perovskite-phase KTaO₃, (111) film at 0% biaxial strain, space group Pm-3m by r²SCAN+rVV10 (remark: not checked against measurements) → mean distance between potassium and its coordinating neighbours 2.816 angstrom, shortest K–ligand distance 2.816 angstrom, ECoN(K) 12.0, greatest distance of any K atom from its ideal site 0.00 angstrom, mean distance between tantalum and its coordinating neighbours 1.991 angstrom, shortest Ta–ligand distance 1.991 angstrom